{"compound": "ZrHfO4", "space_group": "P-1, triclinic", "system": "cadmium on the zirconium site, ordered phase of the alloy", "method": "r2SCAN with HSE06 band edges + a polaron self-interaction correction", "remark": "the host's gap may be too narrow; the carriers probably lie mostly on the host's atoms", "(-/2-) double acceptor level above the valence band [eV]": 1.25, "(-/2-) double acceptor level below the conduction band [eV]": 4.12}
{"compound": "anosovite-type Ta3N5", "system": "gadolinium on the tantalum site, Wyckoff position 4c, coordinated by 6 N at an average distance of 2.08 Å", "method": "r2SCAN with HSE06 band edges", "remark": "4f levels left out", "(2+/+) double donor level above the valence band [eV]": 0.84, "(2+/+) double donor level below the conduction band [eV]": 1.43}
{"compound": "α-NbO2", "space_group": "I41/a", "system": "P on O's site, on the 16f site with 3 Nb neighbours at a mean 2.04 Å", "method": "r2SCAN with HSE06 band edges", "remark": "a charge may not be stable; this method missed its lab check", "(0/-) acceptor level above the valence band [eV]": 1.08, "(0/-) acceptor level below the conduction band [eV]": 0.42}
{"compound": "added W atom in a-TiO2", "system": "averaged over the lowest-energy site in each cell", "method": "r2SCAN+rVV10 on r2SCAN geometries", "remark": "not checked against measurements; a learned potential made the glass; charge or spin leaves the guest in some cells; a charge between them is left out, as it didn't stay on the guest", "(6+/4+) transition level above the valence band [eV]": 2.48}
{"compound": "o-HfO2", "space_group": "Pca21, orthorhombic", "system": "lanthanum on the hafnium site", "method": "DD-RSH-CAM", "remark": "less sure for a partly filled d or f shell; a charge may not be stable; the carriers may be the host's own; this method missed its lab check", "(+/0) donor level above the valence band [eV]": 1.30}
{"compound": "4H-SiC", "system": "boron on the silicon site neighboring scandium on the silicon site, lowest-energy configuration for each charge state", "method": "DD-r2SCAN", "remark": "its two charges lie on unlike sites or axes; not checked against measurements", "(0/-) acceptor level above the valence band [eV]": 0.81, "rate of change with pressure of ET − EV for the (0/-1) level [meV/GPa]": 17, "pressure derivative of the (0/-1) level depth below the conduction-band minimum [meV/GPa]": -14}
{"compound": "beta-Si3N4", "space_group": "P63/m, hexagonal", "system": "hafnium on the silicon site neighboring hafnium on the silicon site, lowest-energy configuration for each charge state", "method": "HSE06", "remark": "not checked against measurements", "(-/2-) double acceptor level above the valence band [eV]": 4.79, "rate of change with pressure of ET − EV for the (-1/-2) level [meV/GPa]": -7, "pressure derivative of the (-1/-2) level depth below the conduction-band minimum [meV/GPa]": 21}
{"compound": "MgZn3Se4", "space_group": "P-43m", "system": "As on Mg's site, an ordered alloy", "method": "DD-RSH-CAM", "(0/-) acceptor level above the valence band [eV]": 2.75, "(0/-) acceptor level below the conduction band [eV]": 0.62}
{"compound": "hafnon (HfSiO4)", "system": "fluorine on the oxygen site neighboring nitrogen on the oxygen site, lowest-energy configuration for each charge state", "method": "HSE06", "remark": "the pair may not be bound; its two charges lie on unlike sites or axes; not checked against measurements", "(2+/+) double donor level above the valence band [eV]": 1.06, "rate of change with pressure of ET − EV for the (+2/+1) level [meV/GPa]": 0, "pressure derivative of the (+2/+1) level depth below the conduction-band minimum [meV/GPa]": 24}
{"compound": "cubic Sc2O3", "space_group": "Ia-3, cubic", "system": "interstitial tungsten atom", "method": "DD-RSH-CAM", "remark": "a lower state may be missing; spin-orbit coupling matters here, and is left out; less sure for a partly filled d or f shell; the host's gap may be too wide; this method missed its lab check", "(5+/4+) transition level above the valence band [eV]": 2.62, "(5+/4+) transition level below the conduction band [eV]": 4.65, "(4+/3+) transition level above the valence band [eV]": 2.98, "(4+/3+) transition level below the conduction band [eV]": 4.29, "(+/0) donor level above the valence band [eV]": 5.36, "(+/0) donor level below the conduction band [eV]": 1.92}
{"compound": "zinc-blende InP", "space_group": "F-43m, cubic", "system": "nitrogen on the phosphorus site neighboring a phosphorus antisite on the indium site, lowest-energy configuration for each charge state", "method": "DD-r2SCAN", "remark": "the pair may not be bound", "(2+/0) transition level above the valence band [eV]": 0.62, "rate of change with pressure of ET − EV for the (+2/0) level [meV/GPa]": 3, "pressure derivative of the (+2/0) level depth below the conduction-band minimum [meV/GPa]": 84}
{"compound": "AlGa3P4", "space_group": "P-43m, cubic", "system": "boron on the phosphorus site, ordered phase of the alloy", "method": "DD-RSH-CAM", "remark": "not converged with the cell's size", "(0/-) acceptor level above the valence band [eV]": 0.32, "(0/-) acceptor level below the conduction band [eV]": 2.06}
{"compound": "ordered inverse spinel SnZn2O4", "space_group": "P4122, tetragonal", "system": "beryllium on the tin site", "method": "DD-RSH-CAM", "remark": "the host's gap may be too wide", "(2+/+) double donor level above the valence band [eV]": 1.95, "(2+/+) double donor level below the conduction band [eV]": 2.83, "(-/2-) double acceptor level above the valence band [eV]": 2.87, "(-/2-) double acceptor level below the conduction band [eV]": 1.91}
{"compound": "diamond cubic Si", "space_group": "Fd-3m", "system": "S on Si's site next to Te on Si's site, in its lowest form at each charge", "method": "DD-r2SCAN", "(2+/+) double donor level above the valence band [eV]": 0.71, "rate of change with pressure of ET − EV for the (+2/+1) level [meV/GPa]": -8, "pressure derivative of the (+2/+1) level depth below the conduction-band minimum [meV/GPa]": -9}
{"compound": "zinc-blende GaAs", "space_group": "F-43m", "system": "O on As's site next to a vacancy of As, net spin 0 μB at charge +2 and 1 μB at charge +1, in a metastable form at charge +2", "method": "r2SCAN", "remark": "one charge is never the lowest (negative U); this method missed its lab check", "(2+/+) double donor level above the valence band [eV]": 0.16, "(2+/+) double donor level below the conduction band [eV]": 0.79}
{"compound": "InGaZnO4", "space_group": "P2/m", "system": "N on O's site next to interstitial H, with its cations ordered, on the O site with 2 Ga + 2 Zn neighbours at a mean 2.03 Å, net spin 1 μB at charge +3 and 0 μB at charge +2, in a metastable form at charge +2", "method": "r2SCAN", "remark": "one charge is never the lowest (negative U); the pair isn't bound at some charges; one charge would lose its carrier to a band; this method missed its lab check", "(3+/2+) triple donor level above the valence band [eV]": -0.01, "(3+/2+) triple donor level below the conduction band [eV]": 1.80}
{"compound": "an adatom of Pt on free-standing monolayer 1T-PtS2", "method": "r2SCAN+rVV10", "remark": "at one charge the adatom has sunk in, nearly as a split interstitial; such values missed their lab check", "(-/2-) double acceptor level above the valence band [eV]": 2.64, "(-/2-) double acceptor level below the conduction band [eV]": -0.57, "ε(-1/-2) − E_vac [eV]": -4.04}
{"compound": "periclase (MgO)", "system": "nickel on the magnesium site, lowest-energy configuration for each charge state", "method": "HSE06", "remark": "not checked against measurements", "(0/-) acceptor level above the valence band [eV]": 5.49, "rate of change with pressure of ET − EV for the (0/-1) level [meV/GPa]": 29, "pressure derivative of the (0/-1) level depth below the conduction-band minimum [meV/GPa]": 35}
{"compound": "BN", "space_group": "F-43m", "system": "Rh on B's site", "method": "r2SCAN with HSE06 band edges", "remark": "less sure for a partly filled d or f shell; the host's gap may be too narrow", "(+/0) donor level above the valence band [eV]": 2.62, "(+/0) donor level below the conduction band [eV]": 3.17, "(0/-) acceptor level above the valence band [eV]": 3.59, "(0/-) acceptor level below the conduction band [eV]": 2.20}
{"compound": "AlInP2", "space_group": "P-4m2, tetragonal", "system": "bismuth on the aluminum site", "method": "G0W0@r2SCAN + r2SCAN relaxation energies", "remark": "spin-orbit coupling matters here, and is left out; not converged with the cell's size; not checked against measurements", "(2+/+) double donor level above the valence band [eV]": 0.41, "(+/0) donor level above the valence band [eV]": 0.98}
{"compound": "quartz (SiO2)", "space_group": "P3221, trigonal", "system": "germanium on the silicon site neighboring a vacancy on the oxygen sublattice, total magnetization (μB): 1 for q = +1, 0 for q = 0, metastable minimum for q = +1", "method": "r2SCAN", "remark": "one charge is never the lowest (negative U); this method missed its lab check", "(+/0) donor level above the valence band [eV]": 0.32, "(+/0) donor level below the conduction band [eV]": 6.29}
{"compound": "adatom of vanadium on free-standing monolayer 2H-WS2", "method": "r2SCAN+rVV10", "remark": "the carrier is lower when delocalised; such values missed their lab check", "(0/-) acceptor level above the valence band [eV]": 2.42, "(0/-) acceptor level below the conduction band [eV]": -0.44, "ε(0/-1) − E_vac [eV]": -3.54}
{"compound": "cubic In2O3", "system": "tin on the indium site neighboring a vacancy on the indium sublattice, on In bonded to 6 O at 2.18 Å on average and In bonded to 6 O at 2.19 Å on average, magnetization 2 μB per cell at charge +2 and 1 μB per cell at charge +1", "method": "DD-r2SCAN", "(2+/+) double donor level above the valence band [eV]": 1.16, "(2+/+) double donor level below the conduction band [eV]": 2.36}
{"compound": "zinc-blende CdTe", "space_group": "F-43m, cubic", "system": "lead on the cadmium site, overall spin moment 0 μB when the defect charge is +2, 1 μB when it is +1", "method": "r2SCAN", "remark": "one charge would lose its carrier to a band; this method missed its lab check", "(2+/+) double donor level above the valence band [eV]": -0.18, "(2+/+) double donor level below the conduction band [eV]": 1.35}